First-principles data

1. K2MnF6 [P63mc]: r2SCAN+U average spin moment ms per Mn site including the moments it induces 3 Bohr magnetons
2. Mg5Ga4Bi [P4/mmm]: r²SCAN cell volume per atom 20.3 Å³/atom
3. TlCoAsCl6 [P312]: r2SCAN+U+rVV10 shifted to the HSE06 gap absorption threshold for vertical transitions at α = 1 μm⁻¹ 3.62 eV, calculated absorption onset relative to the band gap 0.29 eV, absorption threshold for vertical transitions at α = 10 μm⁻¹ 4.29 eV, direct optical absorption coefficient α at λ = 589 nm 0.00 per μm, ideal solar conversion efficiency of a 0.5 micron thick PV cell without phonon-assisted absorption 0.7 %
4. LN-type ZnTiO3: r²SCAN average volume of zinc atoms by Bader partitioning 8.9 Å3, average volume of titanium atoms by Bader partitioning 7.0 Å3, average volume of oxygen atoms by Bader partitioning 11.8 Å3
5. CsGaSnTe3 [Cmcm]: r2SCAN+rVV10 density of states at the Fermi level 0.056 per eV per atom
6. NiPd2Se4 [C2/m]: r²SCAN main component Vzz of the EFG tensor at Ni 2.90 ×10²¹ V/m², η of the EFG at Ni 0.92, Ni NQCC (absolute value) 11.4 MHz, highest pure quadrupole resonance frequency of nickel 6.45 MHz
7. FrNaHgF6 [P312]: HSE06 calculated smallest direct band-gap energy Eg,dir 2.56 eV, bandgap calculated with spin–orbit coupling (SOC) 2.44 eV
8. Zn2SiF8 [C2/m]: r²SCAN shear elastic modulus 31.0 GPa, modulus of elasticity in tension 83.0 GPa, Poisson's ratio ν 0.34, density ρ 4.35 g/cm3, bulk modulus −V(∂P/∂V) 84.1 GPa, universal anisotropic index 2.6